{"formula": "rhombohedral LaAlO3", "sg": "R-3c", "case": "Sb on Al's site, charge 0, atom: Sb with 6 O at 2.08 to 2.18 Å, part of the defect", "xc": "r2SCAN ΔSCF", "remark": "such values missed their lab check, which had only other elements", "Sb 3d binding energy minus that of antimony substituting for aluminum in charge state +2 [eV]": -1.90, "Sb 3d initial-state CLS vs. Sb_Al (q = +2) [eV]": -1.73, "core-hole screening contribution to the Sb 3d binding-energy shift with respect to substitutional Sb_Al with charge +2 [eV]": -0.17}